Computed values

Calculations on trigonal Mg2CdP2 (P3m1) with PBEsol (remark: doubtful) yield a static dielectric constant κ of 26.5.
Calculations on trigonal RaSr2Se3 (P-3m1) (ε_biax = +1% in the (11-20) plane) with PBEsol yield a static dielectric constant κ of 12.8.
Calculations on cubic Zn6TiO8 (Fm-3m) (uniaxial strain ε = -0.75% along [111]) with r2SCAN yield a static dielectric constant κ of 25.2.
With r²SCAN+D3(BJ), we obtain for ullmannite-type IrSbS a static dielectric constant κ of 18.6.